Computed values

compound, symmetry, system, method, remark, result
ZnGaInO4, P2/m, "N–vacancy defect pair (NO–VO), ordered cations, at the O sites with nearest neighbours 2 Ga + 2 Zn (d_avg = 1.99 Å) and 2 Ga + 2 Zn (d_avg = 2.03 Å), spin moment 1 μB in the 0 charge state and 0 μB in the -1 charge state", r²SCAN, one charge is never the lowest (negative U); one charge would lose its carrier to a band; this method missed its lab check, ε(0/-1) − Ev 1.84 eV; Ec − ε(0/-1) -0.05 eV
wurtzite CdS, -, Ru at the Cd position (RuCd), r2SCAN+rVV10 with HSE06 band edges, less sure for a partly filled d or f shell, ε(+2/+1) − Ev 0.80 eV; Ec − ε(+2/+1) 1.43 eV; ε(+1/0) − Ev 1.28 eV; Ec − ε(+1/0) 0.95 eV
zircon (ZrSiO4), -, Gd at the Si position (GdSi), r2SCAN with HSE06 band edges, the carriers may be the host's own; a charge may not be stable; the host's gap may be too narrow; the carriers probably lie mostly on the host's atoms; this method missed its lab check; 4f levels left out, ε(+3/+2) − Ev 0.38 eV; Ec − ε(+3/+2) 6.07 eV
monoclinic HfO2, P21/c, "interstitial Co, net spin 0 μB at charge -1 and 1 μB at charge -2", HISS, one charge is never the lowest (negative U); this method missed its lab check, ε(-1/-2) − Ev 6.28 eV; Ec − ε(-1/-2) 0.30 eV